Computed values

Q: What does PBEsol on HSE06 geometries give for a Si self-interstitial in Si (charge +1, spin 1/2, about C3v symmetry, nucleus: Si with 4 Si at 2.35 to 2.37 Å, 4.49 Å from the atom with the most spin, mean of 3 alike) (remark: this charge is never the stable one)?
A: The net spin on the atom (in its Voronoi cell) is 0.021 electrons.

Q: What does transition-state theory on HSE06-D3(BJ)//r2SCAN+rVV10 give for the reaction OH* + BuPO3H2 → O2P(OH)Bu* + H2O (BuPO3H2 = butylphosphonic acid) on SiOCH model surface of methylated a-SiO2 (2.8 Si-CH3/nm², 1.4 OH/nm²) (surface cell area 1.45 nm², p = 10 Pa) (remark: r2SCAN+rVV10 missed its lab check on sticking probabilities; one patch of a glass that a learned potential made; the slab may have a lower form)?
A: The log10 of the net rate per site in s⁻¹, ignoring competing reactions (150 °C) is 1.1, the log10 of the net rate per site in s⁻¹, ignoring competing reactions (250 °C) is 0.4, the log10 of the net rate per site in s⁻¹, ignoring competing reactions (350 °C) is -0.2 and the log10 of the net rate per site in s⁻¹, ignoring competing reactions (450 °C) is -0.7.

Q: What does ωB97M-V/C-PCM//B3LYP-D4 give for the aqueous cleavage of the Si-Si bond of Si(SiH3)2(OH)-SiH3 (a cluster model of silicon) by HF2⁻ (1 further explicit water, etchant at 1 mol/L, associative path) (remark: this method missed its lab check; in ωB97M-V/SMD it lies below a neighboring minimum, so is no barrier from that side; with so few waters the separated reactants lie too high, so the etchant seems too reactive)?
A: The Gibbs energy of the third transition state relative to the separated reactants (H transfer, 25 °C) is 54.7 kJ/mol.

Q: What does DD-PBE0 on HSE06 geometries give for a N substitutional on O next to a Si substitutional on Ga in monoclinic GaInO4Zn (space group P2/m, no. 10) (Ga and Zn ordered in rows, charge +1, spin 1/2, on the O site with 2 Ga and 2 Zn at a mean 2.03 Å, about C1 symmetry, nucleus: In with 6 O at 2.13 to 2.28 Å, 3.26 Å from the atom with the most spin) (remark: the isotropic part lacks core polarization)?
A: The isotropic ¹¹⁵In hyperfine coupling a is -13.3 MHz and the axial ¹¹⁵In hyperfine coupling b (A∥ = a + 2b) is -0.30 MHz.

Q: What does LAK on r2SCAN geometries give for an O atom (bonded to 1 Ga and 2 Zn at 1.81 to 2.03 Å) in amorphous indium gallium zinc oxide with an atomic ratio of In:Ga:Zn = 1:1:4 (no defects, quench #1) (remark: such values missed their lab check; a learned potential made the glass)?
A: The quadrupole coupling C_Q of ¹⁷O is 3.51 MHz.

Task: estimate the r2SCAN meta-GGA result for centrosymmetric orthorhombic HfO2 (Pbcn) (film constrained in plane to the (001) net of the polar phase, biaxially strained by -3%, in its own energetically favored orientation) (remark: not checked against measurements).
Answer: energy relative to the polar Pca21 film -50.9 meV per formula unit

Q: What does r2SCAN meta-GGA give for Ti segregated at the Σ9 (221)[1-10] symmetric tilt grain boundary in fcc Rh (solute coverage of one atom per 0.87 nm²) (remark: only its sign was checked against measurements; the host has moments that may be an artifact)?
A: The Rice-Wang change in the work of separation per solute atom (negative if embrittling) (solute at its most stable site on either fracture surface) is -0.26 eV and the change in the work of separation per area (solute at its most stable site on either fracture surface) is -0.05 J/m².

Q: What does RPBE//rev-vdW-DF2 give for Co(0001) slab with adsorbed atomic Zn (remark: the same calculation in rev-vdW-DF2 missed its lab check)?
A: The adsorption energy (negative if bound) is -0.95 eV and the formation energy (against Zn(s)) is -0.22 eV.

Q: What does r2SCAN-D4//ωB97X-D3(BJ) give for the gas-phase dissociation tBu → CMe2 + CH3 (parent molecule: tert-butyl radical) (remark: not checked against measurements; a ground state's spin is unsure)?
A: The bond dissociation energy at 0 K is 4.11 eV.

Q: What does r2SCAN meta-GGA give for a C substitutional on O next to a C substitutional on O in monoclinic Ga2O3 (charge -2, at a 3-fold site of O, Ci but nearly C2h symmetry, local vibrational mode: the 3rd highest of 3, shared by the defect's C and C) (remark: its lab check passed, but had no case like this; may lie within the host's longitudinal optical band)?
A: The harmonic wavenumber is 826 cm-1.

Q: What does LC-ωPBE-D3(BJ)/SMD//B3LYP-D4 with no outer waters and a literature proton hydration energy give for [In(C6H6O7)(H2O)4]⁺ = [In(C6H5O7)(H2O)3] + H2O + H⁺ (aqueous) (ligand, in any protonation state: citrate) (remark: the same calculation in ωB97M-V/SMD missed its lab check; the method's mean absolute error on like measurements is 4.1 log units)?
A: The pKa at 25 °C is -2.9.

Task: estimate the r2SCAN ΔSCF on r2SCAN+rVV10 geometries result for a C atom (in C10H9Ru; bonded to H, 2 C and Ru; one of 9 alike) of the adsorbed product of the step RuCp2 → C10H9Ru* + H* (RuCp2 dissociates at a C-H bond of a ring) on Ir(111) slab with a p(2×2) array of O adatoms in threefold fcc positions (¼ monolayer) (coverage 0.98 × 10¹⁴ cm⁻²) (remark: its lab check passed, but had no case like this; the product may have lower forms).
Answer: core-level C 1s binding energy (from the Fermi level, calibrated to one measured line) 284.29 eV

Q: What does r2SCAN-D4//ωB97X-D3(BJ) give for e + CFI2 → F + CI2+ + 2e (dissociative ionization, gas phase) (remark: not checked against measurements)?
A: The thermochemical threshold energy at 0 K is 12.42 eV.

Task: estimate the scalar-relativistic r2SCAN result for an isolated pair of neutral Ne and Zr atoms (lowest electronic state found, head-on collision, by centre-of-mass energy) (remark: not checked against measurements).
Answer: distance of closest approach (at 300 eV) 0.681 Å, distance of closest approach (at 1000 eV) 0.4674 Å and distance of closest approach (at 3000 eV) 0.3052 Å

Task: estimate the binary-encounter-Bethe (BEB) theory on Hartree-Fock orbitals with an ωB97M-V threshold result for gaseous SbF5 (name: antimony pentafluoride) (remark: not checked against measurements; its ionization threshold is unsure).
Answer: electron-impact ionization rate coefficient (Maxwellian electrons, kT = 2 eV) 5.3e-18 m³/s, electron-impact ionization rate coefficient (Maxwellian electrons, kT = 3 eV) 1.4e-16 m³/s, electron-impact ionization rate coefficient (Maxwellian electrons, kT = 5 eV) 2.2e-15 m³/s and electron-impact ionization rate coefficient (Maxwellian electrons, kT = 10 eV) 2.3e-14 m³/s

Task: estimate the r2SCAN-D4/SMD//B3LYP-D4 result for the aqueous cleavage of the B-O bond of B(OH)F-OSi(OH)3 (a cluster model of borosilicate glass) by H3PO4 (3 further explicit waters, etchant at 1 mol/L, associative path) (remark: this method missed its lab check).
Answer: Gibbs energy barrier at 25 °C (largest rise from the reactants or any minimum reached first) 44.3 kJ/mol and log10 of the Eyring rate per bond in s⁻¹ (25 °C, 1 mol/L of etchant) 5.0